Relaxed structures from a DFT study of the ligand transfer F* + NbCl5 → Cl* + NbFCl4, which hands Cl to a top In atom (originally bonded to 6 F) on InF3(01-12)

They can include metastable forms and reference structures, such as a clean host or a free molecule. Learned potentials proposed many of the starting structures, and made any amorphous part.

A slab (Cl5F72In24Nb), relaxed in r2SCAN+rVV10 with the first 24 atoms held:
102
Lattice="11.4597 0 0 5.7299 10.2496 0 0 0 27.5" pbc="T T F"
F 4.925 1.24 6.003
F 10.655 1.24 6.003
F 7.801 6.435 6
F 13.531 6.436 6
F 10.554 8.828 6.565
F 16.284 8.828 6.565
F 7.689 9.105 6.56
F 13.419 9.105 6.56
F 5.389 3.709 6.727
F 11.118 3.709 6.727
F 2.524 3.971 6.723
F 8.254 3.971 6.723
In 0.406 0.037 7.272
In 6.136 0.037 7.272
F 1.966 1.437 7.312
F 7.696 1.437 7.312
In 3.796 2.465 7.317
In 9.526 2.465 7.317
In 6.662 5.218 7.319
In 12.392 5.218 7.319
F 4.825 6.239 7.313
F 10.555 6.239 7.314
In 9 7.645 7.278
In 14.73 7.645 7.277
F 4.714 0.984 8.478
F 10.467 0.999 8.482
F 7.566 6.711 8.468
F 13.302 6.706 8.467
F 9.629 8.383 9.117
F 15.357 8.357 9.131
F 6.774 9.579 9.119
F 12.499 9.569 9.115
F 9.428 3.328 9.208
F 3.751 3.362 9.193
F 6.6 4.314 9.2
F 12.356 4.299 9.186
F 5.82 6.726 10.543
F 11.568 6.751 10.492
F 3.001 0.88 10.618
F 8.748 0.866 10.582
F 8.793 5.908 10.637
F 14.532 5.882 10.638
F 5.96 1.756 10.664
F 11.677 1.76 10.723
In 4.105 2.568 11.086
In 9.808 2.559 11.122
In 6.952 5.094 11.112
In 12.666 5.099 11.1
In 15.508 7.642 11.1
In 9.802 7.659 11.073
In 6.936 10.231 11.098
In 12.682 10.239 11.087
F 7.935 8.458 11.481
F 13.654 8.462 11.5
F 10.814 4.303 11.571
F 16.596 9.337 11.554
F 10.878 9.365 11.564
F 2.327 3.446 11.661
F 8.019 3.422 11.717
F 5.175 4.216 11.735
F 7.178 0.696 13.034
F 4.305 1.797 13.028
F 7.252 5.856 13.029
F 12.96 5.942 12.995
F 4.387 6.894 13.018
F 10.217 6.963 12.986
F 1.31 0.574 13.094
F 9.977 1.807 13.069
F 12.072 3.496 13.71
F 9.156 9.327 13.706
F 14.945 9.256 13.75
F 6.35 3.517 14.32
F 9.256 4.178 14.615
F 3.277 4.032 14.675
In 10.206 7.912 14.839
F 12.086 8.766 14.761
In 7.792 0.025 14.903
In 4.672 2.502 14.92
In 10.607 2.607 14.889
In 12.904 5.033 14.863
In 4.313 7.71 14.927
In 7.411 5.159 14.975
F 6.182 8.658 15.01
In 7.659 10.111 14.95
F 8.501 6.848 15.321
F 5.566 6.106 15.404
F 6.056 1.048 15.525
F 11.345 6.308 15.483
F 14.182 6.507 15.541
F 11.763 1.026 15.597
F 3.027 1.485 15.609
F 8.941 1.587 15.63
F 11.813 3.789 16.182
F 14.689 9.041 16.198
F 9.101 9.143 16.193
F 4.947 3.34 16.854
Cl 7.709 4.521 17.352
Cl 4.791 5.844 18.385
Cl 6.67 1.646 18.564
Nb 5.629 3.709 18.723
Cl 3.732 2.902 19.663
Cl 6.777 4.298 20.594

A slab (Cl5F72In24Nb), relaxed in r2SCAN+rVV10 with the first 24 atoms held:
102
Lattice="11.4597 0 0 5.7299 10.2496 0 0 0 27.5" pbc="T T F"
F 4.925 1.24 6.003
F 10.655 1.24 6.003
F 7.801 6.435 6
F 13.531 6.436 6
F 10.554 8.828 6.565
F 16.284 8.828 6.565
F 7.689 9.105 6.56
F 13.419 9.105 6.56
F 5.389 3.709 6.727
F 11.118 3.709 6.727
F 2.524 3.971 6.723
F 8.254 3.971 6.723
In 0.406 0.037 7.272
In 6.136 0.037 7.272
F 1.966 1.437 7.312
F 7.696 1.437 7.312
In 3.796 2.465 7.317
In 9.526 2.465 7.317
In 6.662 5.218 7.319
In 12.392 5.218 7.319
F 4.825 6.239 7.313
F 10.555 6.239 7.314
In 9 7.645 7.278
In 14.73 7.645 7.277
F 4.72 0.986 8.477
F 10.475 1.01 8.489
F 7.555 6.729 8.46
F 13.284 6.722 8.459
F 9.616 8.398 9.119
F 15.362 8.366 9.126
F 6.771 9.593 9.142
F 12.476 9.567 9.124
F 3.72 3.336 9.201
F 9.435 3.339 9.196
F 6.602 4.33 9.198
F 12.36 4.294 9.182
F 11.574 6.752 10.496
F 2.997 0.877 10.594
F 8.731 0.86 10.603
F 8.758 5.933 10.623
F 14.517 5.906 10.605
F 5.853 6.792 10.553
F 5.955 1.758 10.673
F 11.676 1.748 10.768
In 4.094 2.555 11.106
In 9.805 2.56 11.1
In 6.921 5.111 11.121
In 12.674 5.094 11.092
In 9.805 7.65 11.055
In 15.509 7.652 11.096
In 6.951 10.227 11.134
In 12.656 10.233 11.096
F 10.808 4.313 11.539
F 13.636 8.448 11.456
F 5.085 4.294 11.604
F 8.016 8.52 11.625
F 10.857 9.347 11.617
F 16.606 9.342 11.581
F 2.322 3.447 11.698
F 8.03 3.456 11.664
F 4.32 1.787 13.037
F 7.216 5.898 13.037
F 12.986 5.865 13.011
F 4.372 6.814 12.986
F 10.159 6.88 12.962
F 1.497 0.627 13.107
F 7.109 0.674 13.051
F 9.899 1.884 13.078
F 11.986 3.469 13.701
F 14.87 9.2 13.662
F 6.368 3.478 13.781
F 9.198 9.219 14.311
F 12.103 8.586 14.641
F 6.114 8.722 14.566
F 3.453 3.979 14.757
In 13.044 4.864 14.842
In 4.907 2.484 14.906
In 10.503 2.641 14.922
In 7.173 5.046 14.933
In 10.278 7.577 14.887
In 15.774 7.719 14.852
In 13.473 10.154 14.875
F 9.059 4.127 14.985
In 7.534 10.201 15.046
F 8.454 6.654 15.398
F 11.402 5.993 15.47
F 14.22 6.447 15.478
F 6.08 0.924 15.606
F 11.567 1.011 15.562
F 3.203 1.44 15.567
F 8.861 1.506 15.582
F 5.611 6.275 15.568
F 11.946 3.612 16.175
F 6.064 3.733 16.208
F 14.698 8.989 16.159
F 10.347 8.404 16.842
Cl 7.475 9.263 17.347
Cl 4.467 0.644 18.402
Cl 8.857 6.496 18.515
Nb 9.629 8.676 18.718
Cl 11.605 8.097 19.659
Cl 8.405 9.079 20.589

A slab (Cl5F72In24Nb), relaxed in r2SCAN+rVV10 with the first 24 atoms held:
102
Lattice="11.4597 0 0 5.7299 10.2496 0 0 0 27.5" pbc="T T F"
F 4.925 1.24 6.003
F 10.655 1.24 6.003
F 7.801 6.435 6
F 13.531 6.436 6
F 10.554 8.828 6.565
F 16.284 8.828 6.565
F 7.689 9.105 6.56
F 13.419 9.105 6.56
F 5.389 3.709 6.727
F 11.118 3.709 6.727
F 2.524 3.971 6.723
F 8.254 3.971 6.723
In 0.406 0.037 7.272
In 6.136 0.037 7.272
F 1.966 1.437 7.312
F 7.696 1.437 7.312
In 3.796 2.465 7.317
In 9.526 2.465 7.317
In 6.662 5.218 7.319
In 12.392 5.218 7.319
F 4.825 6.239 7.313
F 10.555 6.239 7.314
In 9 7.645 7.278
In 14.73 7.645 7.277
F 4.71 0.977 8.474
F 10.452 0.993 8.477
F 7.555 6.718 8.469
F 13.315 6.686 8.473
F 9.633 8.383 9.112
F 12.506 9.548 9.105
F 6.772 9.579 9.113
F 3.77 3.379 9.18
F 9.436 3.369 9.185
F 6.598 4.327 9.206
F 12.352 4.302 9.184
F 15.348 8.294 9.178
F 8.731 0.907 10.524
F 11.575 6.777 10.491
F 3.019 0.881 10.593
F 5.976 1.783 10.609
F 11.718 1.787 10.638
F 8.791 5.917 10.637
F 14.547 5.932 10.714
F 5.832 6.75 10.663
In 1.215 0.007 11.084
In 6.952 0.012 11.056
In 4.12 2.569 11.069
In 9.843 2.567 11.067
In 6.964 5.088 11.118
In 12.674 5.119 11.086
In 9.8 7.673 11.074
In 15.526 7.673 11.214
F 7.928 8.471 11.447
F 10.886 9.377 11.538
F 16.586 9.405 11.546
F 2.348 3.465 11.606
F 10.839 4.3 11.571
F 13.687 8.541 11.601
F 8.07 3.44 11.733
F 5.184 4.218 11.733
F 7.142 0.831 12.964
F 10.107 1.737 12.951
F 4.32 1.785 13.001
F 12.907 5.963 12.983
F 10.171 6.877 12.96
F 1.36 0.642 13.066
F 7.24 5.79 13.077
F 4.334 7.05 13.215
F 9.161 9.237 13.638
F 12.238 3.431 13.665
F 15.021 9.497 13.865
F 6.401 3.399 14.214
F 9.577 4.138 14.356
F 11.966 8.859 14.504
F 3.327 4.081 14.592
F 6.274 8.514 14.585
In 7.65 0.147 14.835
In 10.778 2.464 14.774
In 7.712 4.866 14.849
In 12.942 5.036 14.835
In 10.204 7.838 14.804
In 4.645 2.522 14.894
In 7.668 10.009 14.872
In 15.711 7.976 15.112
F 8.966 1.667 15.446
F 8.587 6.646 15.365
F 2.985 1.447 15.495
F 11.433 6.333 15.509
F 14.248 6.508 15.479
F 11.729 0.817 15.595
F 5.969 1.086 15.618
F 5.873 5.576 15.923
F 11.88 3.713 16.108
F 9.078 9.054 16.136
F 14.204 9.147 16.22
F 4.915 3.472 16.756
Cl 7.86 3.961 17.125
Cl 5.191 7.86 17.341
Nb 5.585 5.071 17.864
Cl 3.391 5.414 18.355
Cl 6.96 6.264 19.24
Cl 5.681 3.395 19.442

A slab (Cl5F72In24Nb), relaxed in r2SCAN+rVV10 with the first 24 atoms held:
102
Lattice="11.4597 0 0 5.7299 10.2496 0 0 0 27.5" pbc="T T F"
F 4.925 1.24 6.003
F 10.655 1.24 6.003
F 7.801 6.435 6
F 13.531 6.436 6
F 10.554 8.828 6.565
F 16.284 8.828 6.565
F 7.689 9.105 6.56
F 13.419 9.105 6.56
F 5.389 3.709 6.727
F 11.118 3.709 6.727
F 2.524 3.971 6.723
F 8.254 3.971 6.723
In 0.406 0.037 7.272
In 6.136 0.037 7.272
F 1.966 1.437 7.312
F 7.696 1.437 7.312
In 3.796 2.465 7.317
In 9.526 2.465 7.317
In 6.662 5.218 7.319
In 12.392 5.218 7.319
F 4.825 6.239 7.313
F 10.555 6.239 7.314
In 9 7.645 7.278
In 14.73 7.645 7.277
F 4.737 1 8.482
F 10.444 0.984 8.478
F 7.573 6.706 8.468
F 13.298 6.71 8.469
F 9.628 8.356 9.132
F 15.36 8.382 9.118
F 6.769 9.567 9.114
F 12.504 9.577 9.118
F 3.696 3.328 9.208
F 9.48 3.362 9.193
F 6.626 4.299 9.186
F 12.329 4.316 9.201
F 11.551 6.726 10.546
F 5.837 6.75 10.493
F 3.018 0.865 10.581
F 8.73 0.879 10.615
F 8.803 5.881 10.639
F 14.523 5.907 10.639
F 5.947 1.76 10.72
F 11.69 1.755 10.663
In 4.078 2.558 11.12
In 9.835 2.567 11.085
In 6.936 5.098 11.1
In 12.682 5.094 11.115
In 9.779 7.641 11.101
In 15.531 7.659 11.073
In 6.951 10.238 11.085
In 12.665 10.231 11.096
F 7.924 8.46 11.499
F 13.664 8.457 11.479
F 5.084 4.301 11.571
F 10.865 9.337 11.554
F 16.608 9.363 11.566
F 2.289 3.421 11.718
F 8.057 3.445 11.66
F 10.905 4.214 11.736
F 1.449 0.695 13.032
F 10.034 1.794 13.026
F 7.23 5.943 12.994
F 12.982 5.855 13.035
F 10.12 6.891 13.019
F 4.484 6.96 12.987
F 7.04 0.576 13.091
F 4.248 1.806 13.068
F 6.343 3.496 13.709
F 9.215 9.254 13.748
F 14.881 9.321 13.702
F 12.076 3.519 14.322
F 3.527 4.177 14.616
F 9.007 4.034 14.671
In 4.476 7.911 14.838
F 6.357 8.764 14.758
In 2.061 0.023 14.901
In 10.4 2.501 14.918
In 4.877 2.606 14.887
In 7.175 5.033 14.862
In 10.045 7.709 14.926
In 13.388 10.112 14.946
In 13.142 5.158 14.981
F 11.916 8.656 15.005
F 14.235 6.845 15.334
F 11.298 6.108 15.414
F 11.784 1.046 15.52
F 5.616 6.307 15.483
F 8.453 6.507 15.542
F 6.03 1.023 15.595
F 8.75 1.489 15.603
F 3.211 1.584 15.627
F 6.084 3.787 16.181
F 8.962 9.042 16.197
F 14.84 9.153 16.188
F 10.657 3.328 16.858
Cl 13.428 4.482 17.349
Cl 10.523 5.826 18.4
Cl 0.91 1.613 18.557
Nb 11.347 3.684 18.727
Cl 9.45 2.889 19.676
Cl 12.512 4.262 20.591

A slab (Cl5F72In24Nb), relaxed in r2SCAN+rVV10 with the first 24 atoms held:
102
Lattice="11.4597 0 0 5.7299 10.2496 0 0 0 27.5" pbc="T T F"
F 4.925 1.24 6.003
F 10.655 1.24 6.003
F 7.801 6.435 6
F 13.531 6.436 6
F 10.554 8.828 6.565
F 16.284 8.828 6.565
F 7.689 9.105 6.56
F 13.419 9.105 6.56
F 5.389 3.709 6.727
F 11.118 3.709 6.727
F 2.524 3.971 6.723
F 8.254 3.971 6.723
In 0.406 0.037 7.272
In 6.136 0.037 7.272
F 1.966 1.437 7.312
F 7.696 1.437 7.312
In 3.796 2.465 7.317
In 9.526 2.465 7.317
In 6.662 5.218 7.319
In 12.392 5.218 7.319
F 4.825 6.239 7.313
F 10.555 6.239 7.314
In 9 7.645 7.278
In 14.73 7.645 7.277
F 4.719 0.985 8.476
F 10.475 1.009 8.489
F 7.555 6.729 8.46
F 13.284 6.722 8.459
F 9.617 8.398 9.119
F 15.362 8.366 9.126
F 6.772 9.593 9.142
F 12.476 9.567 9.124
F 3.721 3.336 9.202
F 9.437 3.339 9.196
F 6.602 4.329 9.198
F 12.361 4.293 9.182
F 11.575 6.751 10.496
F 2.999 0.875 10.595
F 8.732 0.859 10.602
F 8.759 5.932 10.622
F 14.519 5.905 10.604
F 5.853 6.79 10.552
F 5.956 1.756 10.673
F 11.677 1.747 10.767
In 4.095 2.554 11.106
In 9.807 2.559 11.1
In 6.922 5.11 11.121
In 12.676 5.093 11.092
In 9.805 7.649 11.054
In 15.51 7.651 11.096
In 6.952 10.226 11.135
In 12.657 10.232 11.096
F 10.81 4.312 11.54
F 13.637 8.447 11.457
F 5.086 4.292 11.604
F 8.016 8.518 11.624
F 10.858 9.345 11.617
F 16.607 9.341 11.58
F 2.322 3.445 11.697
F 8.031 3.455 11.663
F 4.322 1.786 13.037
F 7.217 5.896 13.036
F 12.987 5.863 13.011
F 4.374 6.813 12.986
F 10.159 6.878 12.961
F 1.497 0.625 13.108
F 7.112 0.673 13.051
F 9.9 1.882 13.077
F 11.987 3.466 13.701
F 14.872 9.197 13.663
F 6.371 3.476 13.782
F 9.199 9.217 14.309
F 12.105 8.584 14.639
F 6.115 8.721 14.568
F 3.454 3.978 14.755
In 13.045 4.861 14.842
In 4.908 2.482 14.906
In 10.505 2.639 14.922
In 7.175 5.044 14.932
In 10.279 7.575 14.886
In 4.315 7.717 14.852
In 13.475 10.152 14.875
F 9.061 4.125 14.985
In 7.536 10.199 15.047
F 8.456 6.652 15.397
F 11.403 5.991 15.468
F 14.222 6.445 15.478
F 6.082 0.922 15.605
F 11.569 1.009 15.564
F 3.205 1.438 15.567
F 8.863 1.504 15.581
F 5.613 6.272 15.567
F 11.945 3.613 16.176
F 6.064 3.73 16.208
F 14.698 8.986 16.159
F 10.348 8.399 16.84
Cl 7.48 9.26 17.348
Cl 4.47 0.636 18.403
Cl 8.859 6.488 18.512
Nb 9.63 8.669 18.717
Cl 11.607 8.084 19.655
Cl 8.408 9.069 20.589

A slab (Cl5F72In24Nb), relaxed in r2SCAN+rVV10 with the first 24 atoms held:
102
Lattice="11.4597 0 0 5.7299 10.2496 0 0 0 27.5" pbc="T T F"
F 4.925 1.24 6.003
F 10.655 1.24 6.003
F 7.801 6.435 6
F 13.531 6.436 6
F 10.554 8.828 6.565
F 16.284 8.828 6.565
F 7.689 9.105 6.56
F 13.419 9.105 6.56
F 5.389 3.709 6.727
F 11.118 3.709 6.727
F 2.524 3.971 6.723
F 8.254 3.971 6.723
In 0.406 0.037 7.272
In 6.136 0.037 7.272
F 1.966 1.437 7.312
F 7.696 1.437 7.312
In 3.796 2.465 7.317
In 9.526 2.465 7.317
In 6.662 5.218 7.319
In 12.392 5.218 7.319
F 4.825 6.239 7.313
F 10.555 6.239 7.314
In 9 7.645 7.278
In 14.73 7.645 7.277
F 4.71 0.977 8.474
F 10.452 0.993 8.477
F 7.556 6.718 8.469
F 13.315 6.686 8.473
F 9.633 8.383 9.112
F 12.506 9.548 9.105
F 6.773 9.579 9.113
F 3.77 3.379 9.18
F 9.437 3.369 9.185
F 6.599 4.326 9.206
F 12.352 4.302 9.184
F 15.349 8.294 9.178
F 8.732 0.906 10.524
F 11.575 6.776 10.489
F 3.019 0.881 10.592
F 5.977 1.782 10.61
F 11.719 1.786 10.638
F 8.793 5.916 10.636
F 14.548 5.931 10.714
F 5.833 6.749 10.66
In 1.216 0.006 11.084
In 6.954 0.011 11.056
In 4.121 2.569 11.069
In 9.844 2.566 11.068
In 6.966 5.087 11.117
In 12.675 5.118 11.086
In 9.802 7.673 11.074
In 15.527 7.671 11.213
F 7.929 8.47 11.447
F 10.887 9.376 11.539
F 16.588 9.404 11.546
F 2.349 3.464 11.606
F 10.84 4.299 11.572
F 13.688 8.538 11.599
F 8.071 3.44 11.732
F 5.185 4.217 11.732
F 7.143 0.829 12.965
F 10.107 1.737 12.952
F 4.32 1.787 13.001
F 12.908 5.961 12.983
F 10.173 6.879 12.96
F 1.359 0.64 13.066
F 7.241 5.792 13.075
F 4.34 7.049 13.215
F 9.162 9.239 13.638
F 12.24 3.429 13.666
F 15.019 9.494 13.863
F 6.406 3.397 14.212
F 9.577 4.14 14.354
F 11.97 8.856 14.51
F 3.329 4.085 14.597
F 6.274 8.516 14.598
In 7.652 0.147 14.836
In 10.777 2.466 14.775
In 7.712 4.868 14.848
In 12.942 5.036 14.836
In 10.205 7.84 14.805
In 4.647 2.524 14.894
In 7.671 10.013 14.874
In 15.712 7.975 15.112
F 8.964 1.67 15.446
F 8.584 6.651 15.36
F 2.987 1.451 15.495
F 11.429 6.33 15.509
F 14.241 6.516 15.474
F 11.731 0.819 15.596
F 5.969 1.084 15.616
F 5.87 5.578 15.914
F 11.878 3.714 16.11
F 9.08 9.057 16.137
F 14.216 9.154 16.223
F 4.927 3.472 16.754
Cl 7.862 3.973 17.127
Cl 5.181 7.839 17.348
Nb 5.582 5.08 17.86
Cl 3.379 5.398 18.337
Cl 6.956 6.265 19.246
Cl 5.677 3.405 19.442
